DFT results

GGA-PBEsol run on Y3Pt2Ga4 intermetallic (space group C2/m), (001) surface, 15.4 Å film finished: surface energy σ = 1.28 J/m2
HSE run on MgMn2Rh3 intermetallic (space group P4/mmm), (110) surface, 8.5 Å film finished: D(E) averaged from about 0.2 eV below to about 0.2 eV above EF = 0.400 states/eV per atom, electron spin polarization in an energy window around EF = 29.97 %, largest local magnetic moment (spin contribution) = 4.409 Bohr magnetons